Simulation summary

[transition-state theory on PBEsol with r²SCAN+rVV10's prefactor] a single W adatom at an A step (with a square microfacet) of Ag(111) (remark: the same calculation in r2SCAN+rVV10 missed its lab check on barriers; the adatom is metastable, as it's lower once it enters or rearranges the surface; the prefactor is assumed, and may be tenfold off; only a scale, as the barrier is under 3 kT): rate per path of descending the step by exchange (25 °C) = 3e+11 s⁻¹, rate per path of descending the step by exchange (100 °C) = 3.9e+11 s⁻¹, rate per path of descending the step by exchange (250 °C) = 5.2e+11 s⁻¹, rate per path of descending the step by exchange (400 °C) = 6.1e+11 s⁻¹